DFT-r2SCAN run on WReSe4 (P-6m2) finished: net magnetization = 0.16 μB/atom
vdW-DF-cx run on CoFe7B4 (Cmm2) finished: net magnetization = 1.02 μB/atom
AM05 run on VTaO4 (P-4m2) finished: net magnetization = 0.33 μB/atom
DFT-PBEsol run on Nb2VN3 (Immm) finished: net magnetization = 0.15 μB/atom
DFT-PBE run on CaMnS3 (I4/m) finished: net magnetization = 0.05 μB/atom
WC run on Ti2Nb3CrN6 (P3m1) finished: net magnetization = 0.18 μB/atom
DFT (LDA) run on Li3Ni2SbO6 (C2/m), using the Li3Zn2SbO6 cell parameters finished: net magnetization = 0.33 μB/atom
DFT-PBE run on LiCoF4 (P21/c) finished: net magnetization = 0.00 μB/atom
DFT-PBEsol run on yavapaiite-type BaMoP2O8, -2% uniaxial deformation along [001] finished: net magnetization = 0.17 μB/atom
DFT-PBE run on Mn2FeCo (Pmmm) finished: net magnetization = 1.63 μB/atom
DFT-PBE run on ordered Ba0.5Ca0.5MnBi2 (P4mm) (remark: not the ground state) finished: net magnetization = 0.99 μB/atom
DFT-PBEsol run on Ru2Ir2Co (R3m), +4.5% uniaxial deformation along [0001] finished: net magnetization = 0.31 μB/atom
DFT-r2SCAN run on W3Co8Al (R3m) finished: net magnetization = 1.09 μB/atom
DFT-PBE run on VO2(B) (C2/m), +2.25% shear strain between [010] and [100] finished: net magnetization = 0.33 μB/atom
DFT-r2SCAN run on TaMoIr3Co3 (Pm) finished: net magnetization = 0.36 μB/atom
DFT-PBEsol run on GdPtHgMg (F-43m), using the GdPtHgCd cell parameters finished: net magnetization = 1.79 μB/atom